Simulation summary

We ran GGA-PBEsol on 4-atom Nb cluster on the Ir(111) surface (most stable cluster geometry obtained, surface reaction not included) (remark: the same calculation in r2SCAN+rVV10 missed its lab check; the program warned about an electronic state) and found that its energy released per atom on forming the adsorbed cluster from free gas-phase atoms (positive if exothermic) is 7.49 eV. We ran r²SCAN+rVV10 on the band of the symmetric C-H stretch of CH3 bonded to N (6 modes per cell) at the reacting site after the step Hf(NMe2)4 → Hf(NMe2)3* + NMe2* on Ru(0001), with a quarter layer of O in hcp hollows (2×2) (A$_{cell}$ = 1.0 nm²) (remark: such values missed their lab check in r2SCAN+rVV10; the product may have lower forms) and found that its intensity-weighted mean harmonic frequency is 2940 cm-1, its anharmonic wavenumber ν̃_anh (Morse approximation) is 2807 cm-1 and its harmonic wavenumber with deuterium substituted for hydrogen is 2112 cm-1. We ran r²SCAN+rVV10 on a wurtzite ZnO(0001) capacitor with N-terminated MoN(0001) electrodes under short-circuit boundary conditions (t$_{FE}$ = 8 cation layers, MoN (NiAs type) strained to match the FE, single domain, abrupt metal/FE interfaces) (remark: the same calculation in HSE06 missed its lab check; an electrode reconstructed; carriers spilled into the film in r2SCAN+rVV10, so barriers and fields reflect a pinned band edge, not the interface) and found that its Φ$_n$ (P pointing away from the interface) is 1.41 eV, its electron barrier height for polarization directed toward the interface is 0.91 eV, its hole Schottky barrier height with polarization pointing away from the interface is -0.22 eV and its hole SBH at the interface on the head side of the polarization vector is 0.28 eV. When the etch step (*C)3Si• + CH3F(g) → (*C)3SiF + CH3(g) (the dangling bond taking F from CH3F) on H-terminated 4H-SiC(0001) (one H per surface Si atom) (0.98 nm² slab model) is calculated with HSE06-D3(BJ)//r²SCAN+rVV10 (remark: on the hexagonally stacked one of this polytype's two terraces), the slab LUMO energy vs. vacuum after reaction, with any gas-phase product removed is -3.29 eV. We ran HSE06//r²SCAN+rVV10 on the removal of one surface atom as GaCl3(g) on initially bare amorphous InGaZnO4, after adsorbing 12.0 HCl per nm² (1.16 nm² cell) (remark: not checked against measurements; a rebuilt layer, which a real surface needn't reach; an upper bound; one patch of a glass that a learned potential made) and found that its lowest removal energy found among the sites, with any ligands supplied by the surface is 2.26 eV. We ran HISS on Tc on Zr's site in monoclinic ZrO2 (P21/c) (net spin 2 μB at charge +1 and 3 μB at charge 0) (remark: the host also self-traps holes; from an extrapolated curve; such barriers missed their lab check, and real ones can be far lower) and found that its classical hole capture barrier at charge 0 from the configuration coordinate diagram is 0.17 eV. When the nitrogen–germanium complex (N$_{\mathrm{i}}$–Ge$_{\mathrm{Ga}}$) in wurtzite GaN (charge +1, spin 1/2, about C1 symmetry, nucleus: N with 4 Ga at 1.93 to 1.96 Å, 2.82 Å from the atom with the most spin) is calculated with DD-PBE0 on HSE06 geometries, the a$_{iso}$(¹⁴N) is 8.20 MHz, the nitrogen-14 anisotropic hyperfine parameter (A∥ − a)/2 is 2.05 MHz, the ¹⁴N quadrupole coupling constant e²qQ/h is 0.46 MHz and the net unpaired spin inside the atomic Voronoi polyhedron is 0.037 electrons. We ran rev-vdW-DF2 on r²SCAN+rVV10 geometries on the reaction Si-Si + NH3 → Si-NH2 + H-Si of one molecule with one Si-Si bond in silicon-rich hydrogenated amorphous silicon nitride (SiN:H) with 13% H (modelled as Si52N56H16) (at one 2.37 Å bond picked as typical, with the attacked Si bonded to 2 N and 2 Si, and the leaving Si to 1 H, 2 N and 1 Si at angles of 100°, 114° and 119° to the bond) (remark: the same calculation in r2SCAN+rVV10 missed its lab check on reaction energies; the glass is a bond-switching model; other bonds change too) and found that its energy of reaction from the separated gas molecule and glass, negative when energetically favored is 0.85 eV. When interstitial H in amorphous In-Mg oxide (In:Mg = 5:1) (Fermi level at the conduction band minimum, against ½H2) is calculated with DD-PBE0 (remark: a learned potential made the glass; the activation energy is too high, to judge by measurements on In-Ga-Zn oxides), the standard deviation over samples of the lowest formation energy plus long-range migration barrier, charge +1 is 0.16 eV. We ran r²SCAN on an O atom (bonded to 1 In, 1 Ga and 2 Zn at 1.97 to 2.16 Å) in amorphous In-Ga-Zn-O (In:Ga:Zn = 2:1:2) (quenched structure 6, no defects) (remark: such values missed their lab check; a learned potential made the glass) and found that its C_Q(¹⁷O) is 2.89 MHz and its quadrupole asymmetry parameter η is 0.75. We ran r²SCAN with half a core hole on a hydroxyl's O at interstitial H (charge +1) in amorphous In-Ga oxide (In:Ga = 1:2) (remark: such values missed their lab check; a learned potential made the glass; some sites aren't minima in HSE06; some sites include a lasting rearrangement of the glass) and found that its O K-edge absorption onset averaged over the 10 sites bonded to 1 In and 1 Ga (0.25 Mb threshold, 1 eV broadening, calibrated to the measured ZnO peak) is 533.74 eV, its O K-edge absorption onset averaged over the 4 sites bonded to 1 In and 2 Ga (0.25 Mb threshold, 1 eV broadening, calibrated to the measured ZnO peak) is 534.13 eV, its O K-edge NEXAFS centroid position (528 to 548 eV, broadened by 1 eV, energy axis calibrated on the experimental ZnO peak, mean of 32 absorbing sites) is 540.31 eV, its O K-edge XANES centroid energy (min. of 32 sites, range 528–548 eV, broadening 1 eV, calibrated to the expt. ZnO peak) is 539.75 eV, its centre of gravity of the oxygen K-edge X-ray absorption from 528 to 548 eV, with 1 eV broadening and the energy scale set by the measured ZnO peak, largest of 32 site values is 540.75 eV and its 1σ of the O K-edge XANES centroid (N = 32 sites) is 0.25 eV. We ran r²SCAN+rVV10 + transition-state theory with a kT/h prefactor on an intact Si–O bond near the interface between HfO$_2$ and Si(001) (0.4 Å into the Si from interface 1, the upper (001) face of Si against HfO2, total charge 0, reaction: Si-O + H2 → Si-H + H-O) (remark: one path at one site in one model; not checked against measurements) and found that its log10 of the ZPE-corrected forward rate constant in s⁻¹ at 125 °C is -14.4 and its log10 of the ZPE-corrected forward rate constant in s⁻¹ at 400 °C is -3.0. We ran HSE06-D3(BJ)//r²SCAN+rVV10 with a ωB97M-V cluster correction on the etch step (*Si)SiF3 + F(g) → *Si• + SiF4(g) (F• breaking the last Si-Si back bond) on Si(111), with one H on each top Si atom (1.15 nm² cell) (remark: not checked against measurements) and found that its overall reaction energy, separated reactants to separated products is -3.62 eV. When an ordered monolayer of the thiol C12H26S (R-SH → RS* + H*, R = dodecyl, H* on a surface anion) on bare tetragonal SrTiO3(001), TiO2-ended (surface density 3.3 molecules per nm², 1 in each cell) is calculated with BEEF-vdW on rev-vdW-DF2 geometries (remark: this kind of calculation missed its lab check; such changes were mostly too negative), the coating-induced vacuum level shift without band bending is 0.26 eV. When a gold-for-germanium substitution (Au$_{\mathrm{Ge}}$) in zinc-blende GeSi is calculated with HSE (remark: unreliable, as a larger cell changes the relaxation energy greatly), the relaxation energy E$_{rel}$ (electron capture, initial charge 0) is 0.19 eV. When a Ge dangling bond (backed by three Ge) with N in place of the Ge near the interface of GeO2 on Ge(001) (1.4 Å into the Ge from interface 2) is calculated with HISS (remark: one site in one model; a metastable level in HSE06; the same calculation in HSE06 missed its lab check), the ε(0/-1) − E$_{VBM}$, Ge is 0.55 eV and the ε(-1/-2) − E$_{VBM}$, Ge is 0.57 eV.